RbNaPtAs2 in Cmcm, Se substituting for As, 1 in 16
functional: r²SCAN
substitutional energy: -0.16 eV

InCu4Au in F-43m, neutral copper monovacancy, 24-atom cell, μi = μi(pure element)
functional: MACE-MPA-0 (machine-learned potential)
formation energy: 0.59 eV

Gd2Sn2O7 in Fd-3m, C substituting for O (next to 4 Gd), 1 in 28
functional: GGA-PBEsol
cell length a: 10.48 angstrom
average of the 4 shortest interatomic distances from the doping site: 2.334 angstrom
ΔV_atom/V_atom: 0.868 %

Mn2SbVO6 in P2_1/c, (010) surface plane, d_slab = 5.4 Å
functional: r²SCAN
remark: not the ground state
ionization potential (IP): 5.82 eV

Zn5Pd in P-62m, (10-10) surface plane, d_slab = 16.3 Å
functional: HSE06
average DOS within approximately ±0.2 eV of the Fermi level: 0.175 states/eV per atom

LaAu2ZnAl2 in P-3m1, (11-20) surface, 6.6 Å film
functional: GGA-PBEsol
vacuum work function: 4.08 eV

Zn4MoZr in F-43m
functional: r²SCAN
cell length a: 7.103 angstrom

Sb4SeTe5, neutral Te vacancy (site 2 of 3) in a sheet, 20-atom cell
functional: r2SCAN+rVV10
remark: doubtful
electron affinity χ: 4.40 eV

Ru2NaKO6 in C2/c, cesium-on-potassium substitution, 1 in every 4 substituted
functional: r2SCAN+D3(BJ)
remark: not the ground state
substitutional energy: 0.35 eV

LaFeCoB2 in I-4m2, neutral La vacancy, 25-atom cell, from the pure elements
functional: PET-OMat-S (machine-learned potential)
formation energy: 3.13 eV

TaZr3Se7Te in Cm, neutral native tellurium interstitial, 36-atom cell, μi = μi(pure element)
functional: HSE06+D3(BJ)
remark: doubtful: it includes the strain energy of another functional's geometry
formation energy: 1.89 eV

Sc5As2Se2 in Cmce, vanadium-on-scandium substitution (next to 4 As and 2 Se), 1 in every 20 substituted
functional: rev-vdW-DF2
remark: doubtful: it includes the strain energy of another functional's geometry
substitutional energy: 1.44 eV